DFT results

formula; space group; case; theory; calculated minimum direct band gap [eV]
Ba4N2HBr; R-3m; biaxially strained by -0.75% in the (0001) plane; LDA; 1.071